r2SCAN+rVV10 with HSE06 band edges run on film of LaCu2 (10-11) (P6/mmm) on SmSI (0001) (R-3m) (remark: this method failed a lab check: a barrier's change between two metals on one substrate; 4f levels left out) finished: electron barrier = 0.332 eV, hole barrier = 2.84 eV